Calculated properties

Compound; Case; Method; Remark; Gallium-71 quadrupolar coupling magnitude C_Q averaged across 20 sites where the atom is gallium [MHz]; Minimum magnitude of C_Q(⁷¹Ga) over 20 such Ga sites [MHz]; Maximum absolute ⁷¹Ga quadrupolar coupling constant C_Q among 20 sites where that atom is Ga [MHz]; Standard deviation (1σ) of the magnitude of the ⁷¹Ga quadrupolar coupling constant C_Q over 20 sites where that atom is Ga [MHz]; ⁷¹Ga mean absolute C_Q over 13 sites bonded to 3 O and 1 H [MHz]; ⁷¹Ga mean absolute C_Q over 7 sites bonded to 4 O and 1 H [MHz]
amorphous In-Ga-Zn-O (In:Ga:Zn = 2:3:1); nearest metal to an H on metal at an O vacancy holding one H (charge +1); r²SCAN; "such values missed their lab check; a learned potential made the glass; some sites include a lasting rearrangement of the glass"; 18.9; 3.1; 29.7; 7.4; 16.5; 23.3